DFT results

We ran DFT-PBEsol on a single GeS sheet adopting the SnS crystal structure (zigzag strain: -2%, armchair axis: fixed, ions relaxed, initial structure: polar) (remark: not checked against measurements) and found that its 2D membrane stress in the armchair (AC) direction (+ tensile, − compressive) is -0.61 N/m and its zigzag-direction 2D stress (positive in tension) is -1.17 N/m.
When an SnS-type monolayer of SnTe (at -2% strain along the zigzag axis with the other axis held, relaxed from a polar start) is calculated with r²SCAN+rVV10 (remark: not checked against measurements), the 2D membrane stress in the armchair (AC) direction (+ tensile, − compressive) is -0.39 N/m and the zigzag-direction 2D stress (positive in tension) is -0.92 N/m.
We ran r²SCAN+rVV10 on a single GeSe sheet adopting the SnS crystal structure (ε$_{armchair}$ = +4%, zigzag axis fixed, relaxed from a polar configuration) (remark: not checked against measurements) and found that its 2D membrane stress in the armchair (AC) direction (+ tensile, − compressive) is 0.59 N/m and its zigzag-direction 2D stress (positive in tension) is 0.73 N/m.